Simulation summary

## elementary step NH(ads) + O(ads) → OH(ads) + N(ads) on Mo(110)
harmonic transition-state theory on r²SCAN+rVV10//rev-vdW-DF2 results
remark: the same calculation in rev-vdW-DF2 missed its lab check on barriers
log10 of the forward rate constant in s⁻¹ (200 °C, per site at unit coverages): -3.6
log10 of the forward rate constant in s⁻¹ (300 °C, per site at unit coverages): -0.7
log10 of the forward rate constant in s⁻¹ (400 °C, per site at unit coverages): 1.3
log10 of the backward rate constant in s⁻¹ (300 °C, per site at unit coverages): 7.1

## CH3CHCH2(a) → CH3CHCH(a) + H(a) on the Ru(10-11) facet
harmonic transition-state theory on RPBE//rev-vdW-DF2 results
log10 of the forward rate constant in s⁻¹ (200 °C): 10.2
log10 of the forward rate constant in s⁻¹ (300 °C): 10.7
log10 of the forward rate constant in s⁻¹ (400 °C): 11.1
log10 of the backward rate constant in s⁻¹ (300 °C, per site at unit coverages): 6.3
log10 of the reaction probability per collision from the gas (300 °C): -1.8